Calculated properties

Mg$_2$SnSiN$_4$ (Pc) / r2SCAN meta-GGA / mean high-frequency relative permittivity: 4.734 / direction-averaged n(0): 2.176
Hf$_3$ZrCN$_3$ (Pmm2), neutral zirconium vacancy, cell size N$_{atoms}$ = 32 / GGA-PBEsol / density of states N(E) averaged over approximately E$_F$ ± 0.4 eV: 0.221 states/eV per atom
Mg$_2$CaCl$_6$ (C2/m), free-standing 2D crystal, 1 ML / r²SCAN+D3(BJ) / cleavage energy E$_{cl}$: 0.2 J/m^2
YAlO$_3$ (R$\bar{3}$c), (11$\bar{2}$0) surface plane, d$_{slab}$ = 5.3 Å / GGA-PBEsol / surface energy σ: 1.4 J/m^2
CdZn$_2$SSe$_2$ (Cm), (010) surface plane, d$_{slab}$ = 8.1 Å / HSE06@PBE / theoretical energy gap: 2.7 eV
AgAl (R$\bar{3}$m), neutral silver vacancy, cell size N$_{atoms}$ = 32 / GGA-PBE / density of states N(E) averaged over approximately E$_F$ ± 0.4 eV: 0.351 states/eV per atom
MnCo$_2$ (P$\bar{3}$m1) / GGA-PBEsol / density of states N(E) averaged over approximately E$_F$ ± 0.2 eV: 1.478 states/eV per atom / avg. Fermi velocity v$_F$: 2.962 10⁵ m/s
InAlCTe (R3m), (11$\bar{2}$0) surface plane, d$_{slab}$ = 7.7 Å / GGA-PBE / theoretical energy gap: 1.0 eV
Mg$_5$ZnO$_6$, (100)-cut slab, around 13 Å in thickness / GGA-PBEsol / EA: 1.9 eV
alpha-GeS, free-standing 2D crystal, number of layers: 3 / rev-vdW-DF2 / cleavage energy E$_{cl}$: 0.5 J/m^2
TlSe-type TlInS$_2$, (100) surface plane, d$_{slab}$ = 15.5 Å / HSE06@PBE / EA: 4.7 eV
TaNbN$_2$ (Imm2), (100) surface plane, d$_{slab}$ = 4.4 Å / GGA-PBE / vacuum work function: 3.6 eV
HfSSe, free-standing 2D crystal / PW91 / ionisation energy: 5.9 eV
CsAg$_3$S$_2$ (C2/m), (100) surface plane, d$_{slab}$ = 21.9 Å / GGA-PBEsol / EA: 3.6 eV
ZrS2, As substituting for S in a sheet, under +1% of biaxial strain in its plane, 4.17% As / revPBE / theoretical energy separation between the highest filled and lowest empty states: 0.000 eV
rutile SnO$_2$, (100) surface plane, d$_{slab}$ = 11.9 Å / LDA (VWN) (remark: doubtful: it includes the strain energy of another functional's geometry) / surface energy σ: 1.5 J/m^2
ScInN2 (P4/mmm) / PET-OMAD-S (machine-learned potential) / Voigt–Reuss–Hill shear modulus: 116.5 GPa / E$_{VRH}$: 288.0 GPa / energy relative to the composition-weighted average of ScN and InN in their Fm$\bar{3}$m forms: 81.38 meV/atom / Poisson's ratio from the Hill-averaged bulk and shear moduli: 0.236 / longitudinal acoustic velocity (polycrystalline average): 7.178 km s⁻¹ / polycrystalline transverse sound velocity: 4.220 km s⁻¹
Pt$_2$SSe$_2$Te (Pm), antimony substitutional on tellurium, 1-in-4 replacement / optB88-vdW (remark: doubtful: it relaxed to a cell whose proportions differ from the given one's by over 8%) / density of states N(E) averaged over approximately E$_F$ ± 0.4 eV: 0.262 states/eV per atom
MoVS$_3$Te (Pm), free-standing 2D crystal, 1 ML / r2SCAN meta-GGA / net magnetization: 0.2 Bohr magnetons per atom
CdMgSe$_2$ (Pmc2$_1$) / GGA-PBEsol / Voigt–Reuss–Hill shear modulus: 14.59 GPa / E$_{VRH}$: 39.88 GPa / Poisson's ratio from the Hill-averaged bulk and shear moduli: 0.367 / longitudinal acoustic velocity (polycrystalline average): 3.926 km s⁻¹ / polycrystalline transverse sound velocity: 1.800 km s⁻¹ / Debye temperature Θ$_D$ from the average sound velocity: 200.9 K
GeSi2N4 (Cc), Bi substituting for Ge, 1 in 4 / GGA-PBE / a: 6.647 Å / lattice parameter b: 9.606 Å / c-axis length: 5.789 Å / average distance from the dopant site to its 4 nearest neighbors: 2.173 Å / per-atom volume change ΔV/V$_0$: 5.028 %
In$_3$NPAs (P3m1), (11$\bar{2}$0) surface plane, d$_{slab}$ = 6.0 Å / GGA-PBEsol / surface energy σ: 0.6 J/m^2
hcp Ni, (10$\bar{1}$0) surface plane, d$_{slab}$ = 17.2 Å / DFT-LDA / net magnetization: 0.6 Bohr magnetons per atom
Sn3Si3N8 (P-6), O substituting for N (next to 3 Si), 1 in 16 / PBEsol0 / theoretical widest band gap in the vicinity of the Fermi level: 2.112 eV / theoretical energy separation between the highest filled and lowest empty states: 0.000 eV